Compound & Space group & Theory & Remark & Mean altermagnetic spin-splitting energy calculated with the HSE06 hybrid functional [eV] \\
\hline
RuCrLaSrO$_{6}$ & P2 & a test of r²SCAN's magnetic order (no splitting calculated) & - & 0.000 \\
VO & P42/mmc & a test of r²SCAN+U's magnetic order (no splitting calculated) & not an altermagnet & 0.000 \\
LiMnO2 & I41/a & hybrid DFT (HSE06) & - & 0.180 \\
neodymium orthoferrite & Pnma & hybrid DFT (HSE06) & - & 0.013 \\
NaNiF3 & Pnma & a study of an altermagnet's splitting in HSE06 (with r²SCAN's k-mesh correction) & from a coarse k-mesh & 0.004 \\
sodium manganese dioxide & C2/c & a study of an altermagnet's splitting in HSE06 (with r²SCAN's k-mesh correction) & from a coarse k-mesh & 0.141 \\
NiTeO4 & P21212 & a test of r²SCAN+U's magnetic order (no splitting calculated) & - & 0.000 \\
IrNi$_{2}$La$_{3}$O$_{9}$ & C2/c & a test of r²SCAN+U's magnetic order (no splitting calculated) & not an altermagnet, but too close in energy to one to be ranked & 0.000 \\
lithium nickel oxide & P2$_{1}$/c & a test of r²SCAN+U's magnetic order (no splitting calculated) & not an altermagnet & 0.000 \\
Fe$_{2}$O$_{5}$As & Pnma & a study of an altermagnet's splitting in HSE06 (with r²SCAN+U's k-mesh correction) & from a coarse k-mesh & 0.001 \\
MoOBr2 & C2/c & a test of r²SCAN+U+rVV10's magnetic order (no splitting calculated) & - & 0.000 \\
TiTcO4 & C2/m & a test of r²SCAN+U's magnetic order (no splitting calculated) & not an altermagnet & 0.000 \\
Tc$_{2}$PrSrO$_{5}$N & I222 & hybrid DFT (HSE06) & - & 0.067 \\
CrN$_{4}$H$_{12}$ICl$_{2}$ & C2/m & a test of r²SCAN+rVV10's magnetic order (no splitting calculated) & - & 0.000 \\
nickel tungstate & I4$_{1}$md & a test of r²SCAN+U's magnetic order (no splitting calculated) & not an altermagnet & 0.000 \\
copper(II) pyrophosphate & Fdd2 & a test of r²SCAN's magnetic order (no splitting calculated) & - & 0.000 \\
V$_{2}$ZnOTe$_{2}$ & I-4m2 & a test of r²SCAN+rVV10's magnetic order (no splitting calculated) & not an altermagnet & 0.000 \\
Ag$_{2}$CsF$_{5}$ & C2/c & hybrid DFT (HSE06) & - & 0.044 \\
Mo$_{2}$Sc$_{3}$LuN$_{6}$ & C222 & hybrid DFT (HSE06) & - & 0.042 \\
FeSrF$_{5}$ & C2/c & hybrid DFT (HSE06) & - & 0.005 \\
FeBr2 & Pnnm & a study of an altermagnet's splitting in HSE06 (with r²SCAN+rVV10's k-mesh correction) & from a coarse k-mesh & 0.083 \\
Zr$_{2}$Mn$_{2}$YLi$_{2}$N$_{6}$H & Cm & hybrid DFT (HSE06) & - & 0.072 \\
BiMoO4 & C2/c & a test of r²SCAN's magnetic order (no splitting calculated) & not an altermagnet & 0.000 \\
VTi$_{2}$O$_{6}$ & Cc & a test of r²SCAN+U's magnetic order (no splitting calculated) & not an altermagnet & 0.000 \\